[r²SCAN+U] Mn5VO8 (space group P-1): crystal density = 4.64 g cm⁻³, decomposition energy (negative if stable) = -5 meV atom⁻¹
[DFT (r2SCAN)] Ag2MgGeO4 (space group I-4): crystal density = 5.69 g cm⁻³, decomposition energy (negative if stable) = 44 meV atom⁻¹, energy of cohesion = 4.30 eV/atom
[r²SCAN+U] Y2MoO6 (space group C2/c): crystal density = 5.36 g cm⁻³, decomposition energy (negative if stable) = -47 meV atom⁻¹
[DFT (r2SCAN)] AcAsO (space group P222_1): crystal density = 7.15 g cm⁻³, decomposition energy (negative if stable) = 49 meV atom⁻¹, energy of cohesion = 5.55 eV/atom
[hybrid DFT (HSE06)] AgSbTe (space group C2/m): crystal density = 6.62 g cm⁻³, decomposition energy (negative if stable) = 42 meV atom⁻¹
[DFT (r2SCAN)] Mg4ZnO5 (space group C2/m): crystal density = 4.30 g cm⁻³, decomposition energy (negative if stable) = 18 meV atom⁻¹, energy of cohesion = 4.94 eV/atom
[r²SCAN+rVV10] cadmium indium selenide (space group P-42m): crystal density = 5.46 g cm⁻³, decomposition energy (negative if stable) = -21 meV atom⁻¹, energy of cohesion = 3.20 eV/atom [experiment: density = 5.54 g/cm³ (tetragonal pseudocubic)]
[r²SCAN+U] LiV(HAsO4)(AsO4) (space group Pc): crystal density = 3.79 g cm⁻³, decomposition energy (negative if stable) = 39 meV atom⁻¹
[DFT (r2SCAN)] Cd3ZnSe4 (space group I-42m): crystal density = 5.50 g cm⁻³, decomposition energy (negative if stable) = 5 meV atom⁻¹, energy of cohesion = 2.63 eV/atom
[DFT (r2SCAN)] ThCo2Ni3 (space group Cmmm): crystal density = 10.45 g cm⁻³, decomposition energy (negative if stable) = 18 meV atom⁻¹, energy of cohesion = 5.13 eV/atom, Fermi-level density of states = 0.81 per eV per atom
[DFT (r2SCAN)] Nd2Pt4Al3 (space group Cmce): crystal density = 11.45 g cm⁻³, decomposition energy (negative if stable) = 25 meV atom⁻¹, Fermi-level density of states = 0.48 per eV per atom
[OFR2] CoAl6 (space group Cmcm): crystal density = 3.58 g cm⁻³, Fermi-level density of states = 0.46 per eV per atom
[DFT (r2SCAN)] RhSbS (space group P213): crystal density = 7.62 g cm⁻³, decomposition energy (negative if stable) = -129 meV atom⁻¹, energy of cohesion = 4.30 eV/atom [experiment: density = 7.79 g/cm³ (pyrite type, 298 K, ordered, X-ray density)]
[r²SCAN+rVV10] NaCl-type barium selenide: crystal density = 4.98 g cm⁻³, decomposition energy (negative if stable) = -340 meV atom⁻¹, energy of cohesion = 4.86 eV/atom [experiment: density = 5.02 g/cm³ (cubic, 298 K), cohesive energy = 4.14 eV per atom (298 K)]
[DFT (r2SCAN)] TbRh3Be2 (space group P6/mmm): crystal density = 9.58 g cm⁻³, decomposition energy (negative if stable) = 14 meV atom⁻¹, Fermi-level density of states = 0.49 per eV per atom
[r²SCAN+U] Mg30MnVO32 (space group P4/mmm): crystal density = 3.72 g cm⁻³, decomposition energy (negative if stable) = 10 meV atom⁻¹
[DFT (r2SCAN)] BaLaSi2 (space group Cmcm): crystal density = 4.65 g cm⁻³, decomposition energy (negative if stable) = -19 meV atom⁻¹, energy of cohesion = 4.51 eV/atom, Fermi-level density of states = 0.20 per eV per atom
[DFT (r2SCAN)] Zr6In2N (space group Fm-3m): crystal density = 7.19 g cm⁻³, decomposition energy (negative if stable) = 79 meV atom⁻¹, energy of cohesion = 5.49 eV/atom, Fermi-level density of states = 0.92 per eV per atom
[DFT (PBEsol)] La2YSb2 (space group Pnma): crystal density = 6.32 g cm⁻³, decomposition energy (negative if stable) = 135 meV atom⁻¹, Fermi-level density of states = 1.00 per eV per atom
[DFT (r2SCAN)] Ba3Ge2N2 (space group P2_1/m): crystal density = 5.33 g cm⁻³, decomposition energy (negative if stable) = -28 meV atom⁻¹, energy of cohesion = 4.11 eV/atom, Fermi-level density of states = 0.20 per eV per atom
[r²SCAN+rVV10] In5Se8 (space group P-42m): crystal density = 5.21 g cm⁻³, decomposition energy (negative if stable) = 76 meV atom⁻¹, energy of cohesion = 3.25 eV/atom, Fermi-level density of states = 0.20 per eV per atom
[DFT (r2SCAN)] Rh4Zn3Sn (space group Im-3m): crystal density = 10.68 g cm⁻³, decomposition energy (negative if stable) = 13 meV atom⁻¹, energy of cohesion = 4.19 eV/atom, Fermi-level density of states = 0.31 per eV per atom
[r²SCAN+rVV10] rocksalt magnesium sulfide (space group Fm-3m): crystal density = 2.68 g cm⁻³, decomposition energy (negative if stable) = -846 meV atom⁻¹, energy of cohesion = 4.15 eV/atom [experiment: density = 2.68 g/cm³ (cubic, 298 K), cohesive energy = 185 kcal/mol (six-coordinate structure)]
[DFT (r2SCAN)] Ba3Zn4 (space group Immm): crystal density = 4.84 g cm⁻³, decomposition energy (negative if stable) = 32 meV atom⁻¹, energy of cohesion = 1.89 eV/atom, Fermi-level density of states = 0.75 per eV per atom
[DFT (r2SCAN)] Pt3Te2 (space group Cmcm): crystal density = 13.99 g cm⁻³, decomposition energy (negative if stable) = 238 meV atom⁻¹, energy of cohesion = 4.38 eV/atom, Fermi-level density of states = 0.44 per eV per atom
[r²SCAN+rVV10] In4SeS5 (space group Pmmn): crystal density = 4.77 g cm⁻³, decomposition energy (negative if stable) = 69 meV atom⁻¹, energy of cohesion = 3.54 eV/atom
[r²SCAN+rVV10] Ag2MgSiSe4 (space group I-4): crystal density = 4.90 g cm⁻³, decomposition energy (negative if stable) = 33 meV atom⁻¹, energy of cohesion = 3.57 eV/atom
[r²SCAN+rVV10] wulfenite (lead molybdate): crystal density = 6.92 g cm⁻³, decomposition energy (negative if stable) = -95 meV atom⁻¹, energy of cohesion = 5.42 eV/atom [experiment: density = 6.815 g/cm³ (wulfenite, calculated from X-ray cell)]
[r²SCAN+rVV10] PtInGe (space group P4/nmm): crystal density = 10.74 g cm⁻³, decomposition energy (negative if stable) = 23 meV atom⁻¹, energy of cohesion = 4.70 eV/atom, Fermi-level density of states = 0.32 per eV per atom
[DFT (r2SCAN)] CaTi2N3 (space group Immm): crystal density = 4.15 g cm⁻³, decomposition energy (negative if stable) = 28 meV atom⁻¹, energy of cohesion = 6.02 eV/atom, Fermi-level density of states = 0.42 per eV per atom
[revTPSS] Ta2Co6B (space group Fm-3m): crystal density = 12.28 g cm⁻³, Fermi-level density of states = 0.52 per eV per atom
[r²SCAN+rVV10] Cd4TeS3 (space group R3m): crystal density = 5.14 g cm⁻³, decomposition energy (negative if stable) = 39 meV atom⁻¹, energy of cohesion = 2.81 eV/atom